First-principles data

PbSi3C3Sn (space group Pm) by r²SCAN → density of electronic states g(E) within roughly 0.2 eV on either side of the Fermi level 0.288 states/eV per atom
Au3BaSi (space group Pm-3m) by r²SCAN+D4 → density of electronic states g(E) within roughly 0.2 eV on either side of the Fermi level 0.295 states/eV per atom
Ti3CuAl2 (space group Pm) by WC → density of electronic states g(E) within roughly 0.2 eV on either side of the Fermi level 0.706 states/eV per atom
ordered Ba0.5Sr0.5Sc2InGa (space group Amm2) by r²SCAN → density of electronic states g(E) within roughly 0.2 eV on either side of the Fermi level 1.015 states/eV per atom
SnInSb (space group P63mc), under uniaxial strain of +2.4% in the [0001] direction, other dimensions fixed by HSE → density of electronic states g(E) within roughly 0.2 eV on either side of the Fermi level 0.352 states/eV per atom, strain energy per atom 2.741 meV atom⁻¹, uniaxial stress (tension positive) 1.003 GPa
NiSrSi (space group P4/nmm), -0.5% equibiaxial strain in (001) by HSE → density of electronic states g(E) within roughly 0.2 eV on either side of the Fermi level 0.497 states/eV per atom, strain energy per atom 0.162 meV atom⁻¹, average in-plane stress (tensile positive) -0.456 GPa
AlCu (space group Cmme), with the lattice vectors of AgAl by r²SCAN+SOC (remark: doubtful) → density of electronic states g(E) within roughly 0.2 eV on either side of the Fermi level 0.312 states/eV per atom
Sn4Si3C (space group P3m1), +0.75% equibiaxial strain in (0001) by rSCAN → density of electronic states g(E) within roughly 0.2 eV on either side of the Fermi level 0.084 states/eV per atom
Zr3C2 (space group C2/m) by optB86b-vdW → density of electronic states g(E) within roughly 0.2 eV on either side of the Fermi level 0.398 states/eV per atom
Mn5Sc (space group F-43m) by GGA-PBEsol (remark: not the ground state) → density of electronic states g(E) within roughly 0.2 eV on either side of the Fermi level 1.479 states/eV per atom, spin polarisation near the Fermi level 0.12 %, isotropic shear modulus μ (Hill approximation) 50.80 GPa, E_VRH 140.0 GPa, elastic stiffness coefficient c11 243.4 GPa, elastic stiffness coefficient c12 165.9 GPa
VTi2CN2 (space group I4/mmm), with the lattice vectors of Ti2HfCN2 by DFT-LDA → density of electronic states g(E) within roughly 0.2 eV on either side of the Fermi level 0.483 states/eV per atom
In2PtPd (space group Fm-3m), with the lattice vectors of PdNiIn2 by r²SCAN → density of electronic states g(E) within roughly 0.2 eV on either side of the Fermi level 0.285 states/eV per atom, avg. Fermi velocity vF 11.96 10⁵ m/s
PdZr2N (space group P63/mmc) by DFT-LDA → density of electronic states g(E) within roughly 0.2 eV on either side of the Fermi level 0.815 states/eV per atom
Gd3ScO (space group Pm-3m), at 6 GPa by HSE (remark: not the ground state) → density of electronic states g(E) within roughly 0.2 eV on either side of the Fermi level 0.832 states/eV per atom, spin polarisation near the Fermi level 8.41 %, maximum spin magnetic moment on a single atom 7.181 μ_B
La3AuZn2 (space group P4/mmm) by vdW-DF2 → density of electronic states g(E) within roughly 0.2 eV on either side of the Fermi level 1.142 states/eV per atom
Ag5Ba (space group P6/mmm) by HSEsol+SOC → density of electronic states g(E) within roughly 0.2 eV on either side of the Fermi level 0.471 states/eV per atom